Computed values

compound; case; functional; remark; result
MgO(100), initially unterminated, after 0.7 O/nm² were exchanged for 2 Br each; reaction O(surface) + 2 HBr(g) → 2 Br(surface) + H2O(g), cell area 1.41 nm²; rev-vdW-DF2//r2SCAN+rVV10; not checked against measurements; ΔEr averaged over coverage from 0 to this value -0.71 eV
initially bare amorphous InGaZnO4, after adsorbing 0.9 HF per nm²; reaction HF(g) → HF(surface, split or whole), 1.16 nm² cell; r2SCAN+rVV10; "not checked against measurements; one patch of a glass that a learned potential made"; ΔEr averaged over coverage from 0 to this value -2.03 eV
OH-passivated 4H-SiC(0001) (one ligand per surface Si) with 1.0 Si–OH sites per nm² converted to Si–F; reaction OH(surface) + HF(g) → F(surface) + H2O(g), cell area 0.98 nm²; rev-vdW-DF2//r2SCAN+rVV10; "r2SCAN+rVV10 missed its lab check on metals; on the hexagonally stacked one of this polytype's two terraces; the starting surface has a lower form"; ΔEr averaged over coverage from 0 to this value -0.14 eV
initially clean NiAl(110) after adsorption of 4.3 I atoms per nm²; reaction 1/2 I2(g) → I(surface), cell area 0.92 nm²; r2SCAN+rVV10; this method missed its lab check; "ΔEr averaged over coverage from 0 to this value -1.85 eV; avg. reaction energy, initial coverage 1.1 nm⁻², final coverage as stated -1.86 eV"
hydroxylated bixbyite In2O3(111), with 3.4 bridging OH per nm², after replacing 3.4 OH per nm² by Br; reaction OH(surface) + HBr(g) → Br(surface) + H2O(g), 1.78 nm² cell; HSE06//r2SCAN+rVV10; not checked against measurements; "ΔEr averaged over coverage from 0 to this value -0.85 eV; avg. reaction energy, initial coverage 2.3 nm⁻², final coverage as stated -0.41 eV"
initially clean a-Al₂O₃ after O → 2 Cl exchange at 0.9 O sites per nm²; reaction O(surface) + Cl2(g) → 2 Cl(surface) + 1/2 O2(g), cell area 1.11 nm²; RPBE//r2SCAN+rVV10; "not checked against measurements; a rebuilt layer, which a real surface needn't reach; one patch of a glass that a learned potential made"; ΔEr averaged over coverage from 0 to this value -1.17 eV
initially clean GaAs(110) after adsorption of 17.7 Cl atoms per nm²; reaction Cl(g) → Cl(surface), cell area 1.35 nm²; HSE06//r2SCAN+rVV10; "r2SCAN+rVV10 missed its lab check on metals; a rebuilt layer, which a real surface needn't reach"; ΔEr averaged over coverage from 0 to this value -2.57 eV
otherwise clean (101̄0) surface of wurtzite ZnO at an adsorbed hydrogen coverage of 8.9 atoms nm⁻²; reaction H(g) → H(surface), cell area 1.34 nm²; RPBE//r2SCAN+rVV10; not checked against measurements; ΔEr averaged over coverage from 0 to this value -2.50 eV
(010) surface of β-Ga₂O₃, hydroxylated with 5.8 terminal and 5.8 bridging OH groups per nm², following replacement of 5.8 of these groups per nm² with bromine atoms; reaction OH(surface) + 1/2 Br2(g) → Br(surface) + 1/2 O2(g) + 1/2 H2(g), cell area 1.37 nm²; r2SCAN+rVV10; not checked against measurements; ΔEr averaged over coverage from 0 to this value 1.49 eV
O-covered Cu(111) at a coverage of 9.1 O atoms/nm², starting from the clean surface; reaction 1/2 O2(g) → O(surface), cell area 0.66 nm²; RPBE//r2SCAN+rVV10; "r2SCAN+rVV10 missed its lab check; a rebuilt layer, which a real surface needn't reach"; "ΔEr averaged over coverage from 0 to this value -1.13 eV; avg. reaction energy, initial coverage 6.1 nm⁻², final coverage as stated -1.24 eV"
clean (110) surface of InP following HBr adsorption to a coverage of 0.7 molecules/nm²; reaction HBr(g) → HBr(surface, split or whole), cell area 1.47 nm²; RPBE//r2SCAN+rVV10; r2SCAN+rVV10 missed its lab check on metals; ΔEr averaged over coverage from 0 to this value -1.16 eV
H-covered Al(110) at a coverage of 13.3 H atoms/nm², starting from the clean surface; reaction 1/2 H2(g) → H(surface), cell area 0.90 nm²; r2SCAN+rVV10; "this method missed its lab check; a rebuilt layer, which a real surface needn't reach"; "ΔEr averaged over coverage from 0 to this value -0.02 eV; avg. reaction energy, initial coverage 8.9 nm⁻², final coverage as stated -0.01 eV"
H-covered Rh(111) at a coverage of 12.1 H atoms/nm², starting from the clean surface; reaction H(g) → H(surface), cell area 0.75 nm²; r2SCAN+rVV10; "this method missed its lab check; its electronic state is in doubt; r2SCAN+rVV10's magnetism here may be an artefact"; ΔEr averaged over coverage from 0 to this value -2.94 eV
amorphous HfO₂ with 6.7 × 10¹⁴ OH cm⁻² originally, after conversion of 3.3 × 10¹⁴ cm⁻² of them to Br; reaction OH(surface) + 1/2 Br2(g) → Br(surface) + 1/2 O2(g) + 1/2 H2(g), cell area 1.20 nm²; RPBE//r2SCAN+rVV10; "not checked against measurements; a rebuilt layer, which a real surface needn't reach; one patch of a glass that a learned potential made"; ΔEr averaged over coverage from 0 to this value 1.53 eV
AlN(10-10), with one OH on each top Al and one H on each top N, after replacing 6.5 OH per nm² by F; reaction OH(surface) + HF(g) → F(surface) + H2O(g), cell area 0.93 nm²; rev-vdW-DF2//r2SCAN+rVV10; "not checked against measurements; the starting surface has a lower form"; "ΔEr averaged over coverage from 0 to this value -0.43 eV; avg. reaction energy, initial coverage 4.3 nm⁻², final coverage as stated -0.44 eV"
initially unpassivated, dimerized silicon (100) in the buckled p(2×2) structure, after adsorbing 6.8 hydrogen atoms per nm²; reaction H(g) → H(surface), cell area 1.18 nm²; r2SCAN+rVV10; this method missed its lab check on metals; ΔEr averaged over coverage from 0 to this value -3.41 eV